Simulation summary

Crystal; Theory; Remark; Barrier height from the separately adsorbed reactants [eV]
the reaction CH3C(O)CHCHC(CC)CC* + O* → CH2C(O)CHCHC(CC)CC* + OH* on Ru(10-11); optB88-vdW//rev-vdW-DF2; "the same calculation in rev-vdW-DF2 missed its lab check; the barrier may be too low, as DFT didn't follow the whole path; the barrier may be far too high, as the path may not begin at the reactant's lowest pose"; 1.29